Crystal, Space group, System, Theory, Remark, Result
Si(110):H (1 H per top Si), -, "etch step (*Si)SiF3 + HCl(g) → *SiH + SiClF3(g) (HCl breaking the last Si-Si back bond; once the site has reacted with 2 HF), 1.25 nm² cell", HSE06-D3(BJ)//r2SCAN+rVV10, r2SCAN+rVV10 missed its lab check on barriers; a lower path may exist, forward barrier from the adsorbed state 2.78 eV; energy of the transition state with respect to the infinitely separated reactants 2.58 eV
a free-standing (111) film of 10 cation layers cut from polar orthorhombic (Pca21) HfO2, -, "polar axis c, with 1 × (F⁻ added on the positive face and O replaced by F on the negative face) per 45 Å² cell", r2SCAN+rVV10, not checked against measurements; the k-mesh can miss a band edge, "electron affinity of the P+ face measured from the bulk E_C 3.13 eV; electron affinity E_vac − E_C (bulk E_C, surface with negative bound polarization charge) 2.14 eV"
ordered In0.25Al0.75P, P-43m, "Ba_Al, an ordered alloy", DFT-r2SCAN, this charge state isn't settled, Bader charge on Ba for defect charge state q = +1 1.35 e
non-crystalline In-Zn oxide of metal composition In:Zn = 2:1, -, "In atom (with a share of the trapped electrons; neighbours O at 2.18, 2.18 and 2.21 Å; nearest metal Zn at 2.76 Å; 2.22 Å from the defect) at an O vacancy (charge 0; the missing O was bonded to 1 In and 3 Zn; nearest metals Zn at 1.9 Å, In at 2.2 Å, Zn at 2.3 Å, Zn at 2.3 Å and In at 3.3 Å)", DFT-r2SCAN, "such values missed their lab check, which had only other elements; a learned potential made the glass; includes a lasting rearrangement of the glass", QCC C_Q for In-115 -242 MHz; η_Q 0.73
CH3CH2I* on Ir(111) at an EtCp precoverage of 1.9 nm⁻², -, 1.61 nm² cell, rev-vdW-DF2, -, net Bader charge of the adsorbate 0.18 e; Δφ on adsorption -0.20 eV; highest harmonic vibrational frequency of the adsorbate 3027 cm^-1
TaN, P-6m2, "Be migration by the vacancy mechanism, on N's site, paired with a vacancy of N, rich limits set by the pure elements or spontaneous vacancies, ignoring other compounds", optB86b-vdW on r2SCAN geometries, the same calculation in r2SCAN missed its lab check; may not be converged with the cell's size; diffusion in real samples may be far faster, Ta-rich activation energy for diffusion via equilibrium vacancies 5.15 eV; N-rich activation energy for diffusion via equilibrium vacancies 7.82 eV
excess Ti atom in non-crystalline HfAl2O5, -, "charge 0, mean over cells' lowest sites", HSE06 on r2SCAN geometries, not checked against measurements; a learned potential made the glass; an electronic state is unsure; the glass settled further in some cells, solution energy relative to an isolated Ti atom -2.95 eV
bond scission in SiH3OCH3* to give CH3O* and SiH3* on ZrSi2(021) with Si termination (axis convention c < a < b), -, -, harmonic transition-state theory on r2SCAN+rVV10//rev-vdW-DF2, the same calculation in rev-vdW-DF2 missed its lab check on barriers, "log10 k_fwd (s⁻¹) at 200 °C 11.1; log10 k_fwd (s⁻¹) at 300 °C 11.5; log10 k_fwd (s⁻¹) at 400 °C 11.8; lg(k_rev/s⁻¹) at 300 °C, site-normalised, unit coverages -0.7; log10 of the reactive sticking probability at 300 °C 0.0"
Al3Ru2, I4/mmm, "molybdenum diffusion by exchange with a vacancy, on Ru's site, paired with a vacancy of Ru", PBEsol on r2SCAN geometries, not checked against measurements, solute–vacancy binding enthalpy at 0 K (positive when the pair is bound) 0.25 eV
C_i near the Al2O3/4H-SiC(0001) interface, -, "1.1 Å into the amorphous Al2O3 from interface 1, the Si face, (0001), of 4H-SiC against Al2O3, bonded to 1 Al + 2 O at charge +2, bonded to 3 Al + 1 O at charge -2", DFT-r2SCAN, one site in one model; includes a wider rearrangement of the stack; the defect moves or rebonds away from this site; not converged with the cell's size; its depth differs with its charge; the same calculation in HSE06 missed its lab check, U_eff (q = -1) -0.66 eV
bare Ru(0001), -, "band of the C-H stretch of CH3 bonded to N (the lower in wavenumber of 2 such; 2 modes per cell) at the reacting site before the step SiMe3* → SiMe2* + Me* (earlier: SiMe3(NMe2) dissociates at its bond to NMe2), 1.0 nm² cell", DFT-PBEsol, not checked against measurements, surface-normal component of the infrared intensity per cell 5.4 km/mol
the second transition state in the aqueous oxidation of the Si-Ge bond of SiH(GeH3)(OH)-GeH3 (a cluster model of SiGe) by peracetic acid with HF, -, "3 further explicit waters, etchant at 1 mol/L, its parts already together, multistep oxidation; at this point: Ge-O forms, Si-Ge breaks, O-O breaks and 2 H transfers", ωB97M-V/SMD//B3LYP-D4, -, WBI of the Si–Ge bond to the leaving group 0.75; intrinsic atomic orbital (IAO) charge on the Si center 0.92 e; leaving Ge atom charge (IAO) 0.16 e
"fluorinated MgO(111), with 13.1 bridging F per nm²", -, "recoil ejection of MgF3 from the surface, kick along the outward normal to the group MgF3 as a whole with ligands that it shared with its neighbours, which has 3 Mg-O and 6 F-Mg bonds to the surface and whose Mg lies 0.96 Å below the highest atom, 0.91 nm² cell at 0 K", r2SCAN+rVV10 on r2SCAN geometries, not checked against measurements, frozen-geometry removal energy E_rem of neutral MgF3 15.35 eV
4H-silicon carbide, -, "substitutional sulfur impurity at the carbon site neighboring a substitutional vanadium impurity at the silicon site, 4H polytype, charge 0, spin 3/2, on the quasi-cubic site of C and the quasi-cubic site of Si, about Cs symmetry, nucleus: Si with 4 C at 1.83 to 1.93 Å, 2.68 Å from the atom with the most spin", DFT-HSE06, the isotropic part lacks core polarization, ²⁹Si A-tensor principal component of least magnitude -6.91 MHz; intermediate-magnitude principal value of the ²⁹Si hyperfine tensor -7.55 MHz; largest-magnitude principal component of A(²⁹Si) -9.09 MHz
alpha-quartz SiO2, P3221, "Sn on Si's site next to interstitial H, net spin 0 μB at charge +1 and 1 μB at charge 0", HSE06 + one-dimensional multiphonon theory, "depends on where the coupling is taken; such values missed their lab check badly, and real capture can be far faster", "direct nonradiative multiphonon hole capture cross section at T = 300 K, initial charge state 0 1.1e-23 cm²; direct nonradiative multiphonon hole capture cross section at T = 150 K, initial charge state 0 2.9e-24 cm²; direct nonradiative multiphonon hole capture cross section at T = 450 K, initial charge state 0 5.2e-23 cm²; C_p (300 K, direct multiphonon capture, defect charge q = 0 before capture) 6.3e-17 cm³/s; apparent activation energy E_σ for hole capture at charge 0, from the cross-section near 300 K 0.08 eV"
bixbyite yttria, -, "Ge_Y–H_i complex, charge +1, spin 1/2, on the Y site with 6 O at a mean 2.28 Å, about C1 symmetry, nucleus: O with 3 Y at 2.23 to 2.25 Å, 2.59 Å from the atom with the most spin", DFT-HSE06, this charge is never the stable one, smallest-magnitude principal value of the ¹⁷O hyperfine tensor -24.8 MHz; principal component of A(¹⁷O) with the second-largest magnitude -24.9 MHz; ¹⁷O A-tensor eigenvalue of largest magnitude -61.1 MHz; core correction A_1c to the ¹⁷O Fermi-contact hyperfine coupling 9.85 MHz